First-principles data

crystal & space group & theory & remark & excess enthalpy over a mechanical mixture of P-3 K$_2$TeO$_3$ and P-3 Na$_2$TeO$_3$ [meV per atom] \\
\hline
KNa3Te2O6 & P-3 & DFT (LDA) & doubtful: it includes the strain energy of another functional's geometry & 17.91 \\
K$_3$NaTe$_2$O$_6$ & P-3 & DFT-PBEsol & - & 6.883 \\